DFT (PBEsol) run on HfRu3Nb2N6 in P3m1 (remark: doubtful) finished: ΔEf = -0.42 eV/atom
r2SCAN meta-GGA run on MnNiV4O12 in C2 finished: calculated lowest unoccupied minus highest occupied band energy on the Brillouin-zone sampling grid (can exceed the band gap, 0 if smaller than 0.1 eV) = 1.41 eV
AM05 run on auricupride (AuCu3), +3% axial strain along [001] at fixed cross-section finished: D(E) averaged from about 0.2 eV below to about 0.2 eV above EF = 0.297 states/eV per atom, average Fermi velocity = 8.641 10⁵ m/s, strain energy per atom = 5.537 meV per atom, tension-positive uniaxial stress = 4.894 GPa
DFT (PBEsol) run on InAlSb2 in P-4m2 finished: calculated minimum direct band gap = 0.481 eV
DFT (PBEsol) run on YNbO4 in P-4m2 (remark: doubtful) finished: electron effective mass m* = 0.59 m0
Stillinger-Weber (force field) run on Cd3S2Te in I-4m2 finished: K0 = 53 GPa
MACE-MPA-0 (machine-learned potential) run on IrCoNiSi6 in Imm2 finished: lowest optical-branch frequency at the BZ center (negative for an imaginary mode) = 93.45 cm-1
WC run on PbSi7C8 in P3m1 (remark: doubtful: the gap is so narrow that the bands may be crossed or inverted) finished: calculated minimum direct band gap = 0.811 eV